First-principles data

We ran r²SCAN+rVV10 on one adsorbed Ir atom on a (0001)-oriented Ru substrate compressed by 3% along both in-plane directions (remark: not checked against measurements) and found that its surface migration energy by the hopping mechanism, easiest direction is 0.397 eV.

We ran GGA-PBEsol on a single W adatom on two layers of pseudomorphic Mo on W(110) (remark: not checked against measurements; the added element's arrangement is assumed) and found that its surface migration energy by the hopping mechanism, easiest direction is 0.749 eV.

We ran r²SCAN+rVV10 on a single Mo adatom on Mo(110) with 25% of the surface-layer atoms replaced by Sn (remark: not checked against measurements; the added element's arrangement is assumed) and found that its surface migration energy by the hopping mechanism, easiest direction is 1.534 eV and its exchange diffusion barrier with a surface atom is 2.107 eV.

We ran GGA-PBEsol on a single Na adatom on Cu(100) (remark: the same calculation in r2SCAN+rVV10 missed its lab check on barriers) and found that its surface migration energy by the hopping mechanism, easiest direction is 0.083 eV.

We ran r²SCAN+rVV10 on a single Cu adatom on Ta(110) with Zn in a quarter of its top layer (remark: not checked against measurements; the added element's arrangement is assumed) and found that its surface migration energy by the hopping mechanism, easiest direction is 0.511 eV and its exchange diffusion barrier with a surface atom is 0.870 eV.

We ran rev-vdW-DF2 on a single Si adatom on bare Si(100), with buckled dimers (p(2×2)) (remark: the same calculation in r2SCAN+rVV10 missed its lab check on barriers; the search for paths was incomplete; probably depends on the cell's size) and found that its surface migration energy by the hopping mechanism, easiest direction is 0.558 eV and its Ed (hopping, second easiest direction) is 1.098 eV.